First-principles data

4H-SiC [P63mc], P on Si's site next to a vacancy of C, in its lowest form at each charge | DD-r2SCAN (remark: not checked against measurements) | V_rel (q = +1, EF = VBM): -1.9 Å^3 | relaxation volume in charge state +1 with the Fermi level at the conduction band minimum: -1.5 Å^3 | formation energy shift per percent of tensile biaxial (001) strain, q = +1, at EF = EV: 238 meV/% | strain derivative of the defect formation energy under uniaxial tension along [100], charge state +1, Fermi level at the VBM: 95 meV/%
NbH2* → NbH* + H* on the Si-terminated NbSi2(10-12) surface | rev-vdW-DF2 (remark: this method missed its lab check; the surface itself rearranges) | activation barrier relative to the adsorbed reactant: 0.46 eV
PH2(a) → PH(a) + H(a) on the Rh(211) facet | r2SCAN+rVV10//rev-vdW-DF2 (remark: the same calculation in rev-vdW-DF2 missed its lab check; no saddle, as the path falls straight to the products; the slab's lower magnetic state isn't used; the top lies below the separated reactants or products) | energy barrier of the proposed pathway from the adsorbed reactant: -0.15 eV
Pca2₁ HfO2 with 12.5% Sc on cation sites, compensated by vacancies on 3.12% of O sites, (111) growth plane, +2% biaxial strain, disorder represented by a single quasi-random Hf28Sc4O62 supercell | r2SCAN+rVV10 | average dynamical charge of Sc, Born (transverse): 3.92 e | average dynamical charge of Hf, Born (transverse): 5.13 e | average dynamical charge of O, Born (transverse): -2.57 e
gaseous Si(CF3)4, name: tetrakis(trifluoromethyl)silane | B2GP-PLYP-D3(BJ)//ωB97X-D3(BJ) | adiabatic electron affinity: 1.34 eV
Se vacancy near the interface of h-BN on monolayer WSe2, interface 2, 1.6 Å into the single-layer WSe2, bonded to 3 W | HSE06+D3(BJ) (remark: one site in one model; one charge is only metastable; includes a wider rearrangement of the stack; not converged with the cell's size; this method missed its lab check) | CTL (-1/-2) referenced to the VBM of single-layer WSe2: 1.99 eV | transition level below conduction band of monolayer WSe2 (-1/-2): -0.24 eV | transition level above valence band of h-BN (-1/-2): 3.49 eV | transition level below conduction band of h-BN (-1/-2): 2.04 eV
AlN, nearest-neighbor V_Al–H_i pair, charge +1, spin 3/2, about Cs symmetry, nucleus: Al with 4 N at 1.87 to 1.88 Å, 1.88 Å from the atom with the most spin, mean of 2 alike, the higher in isotropic coupling's size of 2 such | DD-PBE0 on HSE06 geometries (remark: a state with opposed spins is lower; the ground state is unsure; the sign means little, as η is near 1) | ²⁷Al quadrupolar coupling constant: 3.02 MHz
N2H4 adsorbed on Br-precovered Mo(110) with 5.3 Br atoms per nm², lateral cell area: 1.12 nm² | rev-vdW-DF2 (remark: this method missed its lab check on clean surfaces; the layer rearranges into a higher form than its reference, and a lower one may exist) | adsorption energy ΔE_ads (exothermic negative): -1.36 eV | weakening of adsorption relative to the clean surface (positive if weaker): 0.37 eV
gaseous Mo(acac)⁻, quintet, anion of: (acetylacetonato)molybdenum | r2SCAN-D4//ωB97X-D3(BJ) (remark: the triplet is spin-contaminated, so the true gap may differ much; a ground state's spin is unsure) | ΔE_elec(triplet − quintet): 0.19 eV
OsSi [No. 221], Si_i | PBEsol + transition-state theory with r2SCAN vibrations (remark: the same calculation in r2SCAN missed its lab check on diffusion in compounds; the barrier is too low for transition-state theory) | log10 Dd (Dd in cm²/s, diffusivity of the defect itself, T = 300 °C): -3.7
cubic SrTiO3 [Pm-3m], interstitial Ru, with the pure elements as reservoirs | HSE06 hybrid DFT (remark: a lower state may be missing; a hybrid suits this metal reservoir poorly; not checked against measurements) | energy of defect formation with the Fermi level at the gap centre: 3.21 eV | energetically most favorable charge state, Fermi level halfway between VBM and CBM: 3 e | formation energy E_f of the defect with charge +4 for a Fermi level at the top of the valence band: -2.67 eV | formation energy E_f of the defect with charge +3 for a Fermi level at the top of the valence band: -1.78 eV | formation energy E_f of the defect with charge +1 for a Fermi level at the top of the valence band: 2.31 eV | formation energy E_f of the defect with charge 0 for a Fermi level at the top of the valence band: 4.96 eV
an adlayer of atomic H on Ru(10-11), 0.93 nm² cell | r2SCAN+rVV10//rev-vdW-DF2 | mean energy of formation per adsorbate from H2(g) at 1.1 per nm²: -0.80 eV | mean energy of formation per adsorbate from H2(g) at 4.3 per nm²: -0.79 eV | mean energy of formation per adsorbate from H2(g) at 7.6 per nm²: -0.75 eV | mean energy of formation per adsorbate from H2(g) at 9.7 per nm²: -0.73 eV | mean energy of formation per adsorbate from H2(g) at 11.9 per nm²: -0.72 eV | mean energy of formation per adsorbate from H2(g) at 15.1 per nm²: -0.69 eV
oxygen vacancy in 1:1:4 amorphous In-Ga-Zn oxide (In:Ga:Zn cation ratio), realization no. 1 of the 156-atom cell | DD-PBE0 (remark: a learned potential made the glass; not checked against measurements) | Em (long-range, from the deepest site), q = +2: 1.70 eV
heavily lutetium-doped ZnO (P63mc, 2.78% of the zinc replaced, 1.2×10²¹ dopant atoms/cm³), periodically repeated neutral dopants, lattice constants fixed at the undoped r2SCAN values | r2SCAN meta-GGA (remark: the same calculation in HSE06 missed its lab check) | change in optical m* on switching on spin-orbit coupling for the pristine host in the rigid-band approximation (RBA) at the same n-type carrier density: 0.0 %
O vacancy decorated with 2 H atoms near the amorphous HfO2/amorphous InGaZnO4 interface, a-InGaZnO4 side of interface 1, d = 6.3 Å | TASK (remark: one site in one model; shallow levels aren't counted; the passivant doesn't stay bonded at the defect; a nearby site is lower; a lower state of another sort isn't counted; includes a wider rearrangement of the stack) | stable charge state at the a-InGaZnO4 VBM: 4 e | charge state of lowest formation energy at the conduction band minimum of amorphous InGaZnO4: 2 e
monoclinic HfO2 [P21/c], Cr on Hf's site, net spin 2 μB at charge +2 and 1 μB at charge +1 | HSE06 hybrid DFT (remark: the same atoms are lower as another defect; from an extrapolated curve; such values missed their lab check) | reorganization energy in charge state +2, from the optimized geometry of charge state +1: 1.01 eV | Huang–Rhys factor S for relaxation in charge state +2 from the geometry of charge state +1: 34
2H-WSe2, Er_W | HSE06 hybrid DFT (remark: the carriers may be the host's own; not checked against measurements; 4f levels left out) | (0/-1) CTL above the VBM: 0.42 eV | (0/-1) CTL below the CBM: 1.10 eV | (-1/-2) CTL above the VBM: 0.84 eV | (-1/-2) CTL below the CBM: 0.67 eV
SF6 adsorbed on TiN(111), with a full layer of O in the places of the next N, coverage 1.08 per nm², reacted: split into SF4 (on Ti) and 2 × F (on Ti), 2 S-F bonds opened | r2SCAN+rVV10 (remark: not checked against measurements; an idealized termination; other products may be lower) | reactive adsorption energy from the gas (negative if exothermic): -3.30 eV
step Al(CH3CH(CH2)CH3)* → Al* + CH3CH(CH2)CH3* on the (110) face of IrAl, Al/Ir-terminated | rev-vdW-DF2 (remark: a much lower path may exist) | Al–C distance in the transition state, breaking bond: 3.03 Å | rigid-slab imaginary frequency at the first-order saddle point, given as a positive number: 43 cm-1 | q_ads(TS), net Bader charge: 0.59 e | ZPE(TS) − ZPE(reactant state): -0.07 eV
amorphous In-Ga mixed oxide with a molar In-to-Ga ratio of 2:1, O atom (neighbours Ga at 1.92 Å (which has 4 O), Ga at 2.02 Å (4 O), In at 2.32 Å (6 O), In at 2.41 Å (7 O); 2.63 Å from the defect) at an O vacancy holding one H (charge +1; as H on metal; the missing O was bonded to 1 In and 2 Ga; nearest metals Ga at 2.1 Å, Ga at 2.5 Å, In at 3.1 Å, Ga at 3.2 Å and Ga at 3.6 Å) | r2SCAN ΔSCF (remark: not checked against measurements; a learned potential made the glass; without the cell's charged background, about 0.2 eV higher per unit of positive charge) | ΔBE(O 1s) relative to the O mean in the defect-free film: 0.16 eV
SiO2 (amorphous, surface OH: 4.1 nm⁻²), band of the antisymmetric N-C stretch of CH3 bonded to N (mixed with the rock of CH3 bonded to N; one mode per cell) at the reacting site before the step O-H* + O-Hf(C5H5)(NMe2)2* → (O)2Hf(C5H5)(NMe2)* + HNMe2 (earlier: HfCp(NMe2)3 binds at O-H and loses NMe2 as HNMe2), A_cell = 1.5 nm² | GGA-PBEsol (remark: not checked against measurements; one small patch, and a learned potential made the glass) | IR intensity per cell from the dynamic dipole normal to the surface: 3.5 km/mol
gas-phase dissociative ionization e⁻ + InH2(SiMe3) → InH2⁺ + SiMe3 + 2 e⁻ | ωB97M-V//ωB97X-D3(BJ) (remark: not checked against measurements) | thermochemical onset at 0 K: 9.39 eV
an isolated pair of neutral P and Cl atoms, lowest electronic state found, relative to the separate atoms | scalar-relativistic ωB97M-V (remark: not checked against measurements) | two-body interaction energy at 0.45 Å separation: 871.3 eV | two-body interaction energy at 0.5 Å separation: 646.0 eV | two-body interaction energy at 0.6 Å separation: 380.9 eV | two-body interaction energy at 0.7 Å separation: 242.8 eV | two-body interaction energy at 0.8 Å separation: 163.7 eV | two-body interaction energy at 0.9 Å separation: 110.8 eV
gas-phase reaction HfH3 → HfH2 + H | a collision-limit estimate on CCSD(T)//PBE0-D3(BJ) (remark: not checked against measurements) | log₁₀ of the upper-bound high-pressure-limit rate coefficient in s⁻¹ at 200 °C: -17.4 | log₁₀ of the upper-bound high-pressure-limit rate coefficient in s⁻¹ at 300 °C: -11.6 | log₁₀ of the upper-bound high-pressure-limit rate coefficient in s⁻¹ at 400 °C: -7.6